Calculated properties

the reaction MoH2Cp2(g) + 9 O2(g) → Mo(s) + 8 CO2(g) + 2 CO(g) + 6 H2(g) by RPBE//rev-vdW-DF2 (remark: this method missed its lab check, putting depositions too far uphill) -> electronic energy of reaction -34.02 eV, Gibbs free energy change at 200 °C for gaseous reactants and products each at 1 bar -38.30 eV, Gibbs free energy change at 300 °C for gaseous reactants and products each at 1 bar -39.03 eV, Gibbs free energy change at 400 °C for gaseous reactants and products each at 1 bar -39.79 eV
the reaction RuO4(g) + 4/3 SiH4(g) → Ru(s) + 4/3 SiO(g) + 8/3 H2O(g) by RPBE//rev-vdW-DF2 (remark: this method missed its lab check, putting depositions too far uphill) -> electronic energy of reaction -4.17 eV, Gibbs free energy change at 200 °C for gaseous reactants and products each at 1 bar -5.08 eV, Gibbs free energy change at 300 °C for gaseous reactants and products each at 1 bar -5.35 eV, Gibbs free energy change at 400 °C for gaseous reactants and products each at 1 bar -5.61 eV
reaction Co(tmeda)Cl2(g) + 2/3 Al(CH3)3(g) → Co(s) + 2/3 AlCl3(g) + CH3N(CH3)CHCHN(CH3)CH3(g) + 2 CH4(g), tmeda: tetramethylethylenediamine by rev-vdW-DF2 (remark: this method missed its lab check, putting depositions too far uphill) -> electronic energy of reaction -1.70 eV, Gibbs free energy change at 200 °C for gaseous reactants and products each at 1 bar -2.99 eV, Gibbs free energy change at 300 °C for gaseous reactants and products each at 1 bar -3.23 eV, Gibbs free energy change at 400 °C for gaseous reactants and products each at 1 bar -3.46 eV
reaction Zn(C2H5)2(g) + 1/4 [CuCl]4(g) → Cu(s) + Zn(C2H5)Cl(g) + 1/2 C2H4(g) + 1/2 C2H6(g) by r2SCAN+rVV10//rev-vdW-DF2 (remark: this method missed its lab check, putting depositions too far uphill) -> electronic energy of reaction -1.20 eV, Gibbs free energy change at 200 °C for gaseous reactants and products each at 1 bar -1.65 eV, Gibbs free energy change at 300 °C for gaseous reactants and products each at 1 bar -1.74 eV, Gibbs free energy change at 400 °C for gaseous reactants and products each at 1 bar -1.82 eV
reaction Zr(CH3O)(MeCp)2(CH3)(g) + 25/6 AlH3(N(CH3)3)(g) → ZrAl3(s) + 7/6 Al(MeCp)(g) + cyclo[C(CH2)CHCHCHCH](g) + 25/6 N(CH3)3(g) + CO(g) + 55/6 H2(g) by rev-vdW-DF2 (remark: this method missed its lab check, putting depositions too far uphill) -> electronic energy of reaction 5.94 eV, Gibbs free energy change at 200 °C for gaseous reactants and products each at 1 bar -1.87 eV, Gibbs free energy change at 300 °C for gaseous reactants and products each at 1 bar -3.29 eV, Gibbs free energy change at 400 °C for gaseous reactants and products each at 1 bar -4.72 eV
5 Mo(CO)₆ (g) + 3 SiH₃CH₃ (g) → Mo₅Si₃ (s) + 30 CO (g) + 3 H₂ (g) + 3 CH₄ (g) by r2SCAN+rVV10//rev-vdW-DF2 (remark: this method missed its lab check, putting depositions too far uphill) -> electronic energy of reaction 21.69 eV, Gibbs free energy change at 200 °C for gaseous reactants and products each at 1 bar 1.65 eV, Gibbs free energy change at 300 °C for gaseous reactants and products each at 1 bar -2.18 eV, Gibbs free energy change at 400 °C for gaseous reactants and products each at 1 bar -5.97 eV
the reaction Ti(CH3CH(CH3)O)4(g) + 2 SiH3Cl(g) → TiSi2(s) + 4 CH3C(CH3)O(g) + 4 H2(g) + 2 HCl(g) by r2SCAN+rVV10//rev-vdW-DF2 (remark: this method missed its lab check, putting depositions too far uphill) -> electronic energy of reaction 7.40 eV, Gibbs free energy change at 200 °C for gaseous reactants and products each at 1 bar 1.88 eV, Gibbs free energy change at 300 °C for gaseous reactants and products each at 1 bar 0.90 eV, Gibbs free energy change at 400 °C for gaseous reactants and products each at 1 bar -0.09 eV
reaction Ni(acac)2(g) + 5 Al(CH3)3(g) + 2 H2(g) → NiAl3(s) + 2 AlH2(acac)(g) + 15 CH3(g), acac: acetylacetonate by rev-vdW-DF2 (remark: this method missed its lab check, putting depositions too far uphill) -> electronic energy of reaction 22.50 eV, Gibbs free energy change at 200 °C for gaseous reactants and products each at 1 bar 15.36 eV, Gibbs free energy change at 300 °C for gaseous reactants and products each at 1 bar 14.13 eV, Gibbs free energy change at 400 °C for gaseous reactants and products each at 1 bar 12.93 eV
the reaction Pt(CH3)2(cod)(g) + 45/2 O3(g) → Pt(s) + 10 CO2(g) + 13/2 H2(g) + 45/2 O2(g) + 5/2 H2O(g), cod: 1,5-cyclooctadiene by rev-vdW-DF2 (remark: this method missed its lab check, putting depositions too far uphill) -> electronic energy of reaction -74.19 eV, Gibbs free energy change at 200 °C for gaseous reactants and products each at 1 bar -86.84 eV, Gibbs free energy change at 300 °C for gaseous reactants and products each at 1 bar -89.31 eV, Gibbs free energy change at 400 °C for gaseous reactants and products each at 1 bar -91.76 eV
reaction 2 NiCp2(g) + 3 Al(CH3)3(g) → Ni2Al3(s) + 69/14 CpH(g) + 61/14 CH4(g) by r2SCAN+rVV10//rev-vdW-DF2 (remark: this method missed its lab check, putting depositions too far uphill) -> electronic energy of reaction -4.48 eV, Gibbs free energy change at 200 °C for gaseous reactants and products each at 1 bar -6.08 eV, Gibbs free energy change at 300 °C for gaseous reactants and products each at 1 bar -6.41 eV, Gibbs free energy change at 400 °C for gaseous reactants and products each at 1 bar -6.72 eV
MoI<sub>4</sub>(g) + 4 SiH<sub>3</sub>N(CH<sub>3</sub>)<sub>2</sub>(g) → MoSi<sub>2</sub>(s) + 4 CH<sub>3</sub>NCH<sub>2</sub>(g) + 2 SiI<sub>2</sub>(g) + 8 H<sub>2</sub>(g) by rev-vdW-DF2 (remark: this method missed its lab check, putting depositions too far uphill) -> electronic energy of reaction 4.90 eV, Gibbs free energy change at 200 °C for gaseous reactants and products each at 1 bar -1.46 eV, Gibbs free energy change at 300 °C for gaseous reactants and products each at 1 bar -2.57 eV, Gibbs free energy change at 400 °C for gaseous reactants and products each at 1 bar -3.70 eV
reaction Sc(MeCp)3(g) + 1/3 Si3H8(g) → ScSi(s) + 3 cyclo[C(CH2)CHCHCHCH](g) + 17/6 H2(g) by r2SCAN+rVV10//rev-vdW-DF2 (remark: this method missed its lab check, putting depositions too far uphill) -> electronic energy of reaction 6.05 eV, Gibbs free energy change at 200 °C for gaseous reactants and products each at 1 bar 2.62 eV, Gibbs free energy change at 300 °C for gaseous reactants and products each at 1 bar 2.03 eV, Gibbs free energy change at 400 °C for gaseous reactants and products each at 1 bar 1.43 eV